Calculations on atomic C adlayer on Si-terminated C54-TiSi$_{2}$(111) (supercell area of 1.36 nm²) with rev-vdW-DF2 (remark: not checked against measurements; the surface itself rearranges; lies above a mixture of thinner and denser layers in rev-vdW-DF2) yield a mean formation energy per adsorbate (8.8 per nm², against CH4(g) and H2(g)) of 1.94 eV and a mean formation energy per adsorbate (9.5 per nm², against CH4(g) and H2(g)) of 1.95 eV. With RPBE//rev-vdW-DF2, we obtain for Mo(321) slab with a CHC adsorbate layer (supercell area of 1.11 nm²) (remark: a forced packing, past saturation) a mean formation energy per adsorbate (11.7 per nm², against CH4(g) and H2(g)) of 3.34 eV. With r2SCAN+rVV10//rev-vdW-DF2, we obtain for an adlayer of NH2 on Ru(10-15) (1.35 nm² cell) a mean formation energy per adsorbate (0.7 per nm², against NH3(g) and H2(g)) of -1.37 eV, a mean formation energy per adsorbate (3.0 per nm², against NH3(g) and H2(g)) of -1.33 eV, a mean formation energy per adsorbate (5.9 per nm², against NH3(g) and H2(g)) of -1.05 eV, a mean formation energy per adsorbate (8.9 per nm², against NH3(g) and H2(g)) of -0.83 eV, a mean formation energy per adsorbate (10.3 per nm², against NH3(g) and H2(g)) of -0.70 eV and a mean formation energy per adsorbate (11.8 per nm², against NH3(g) and H2(g)) of -0.55 eV.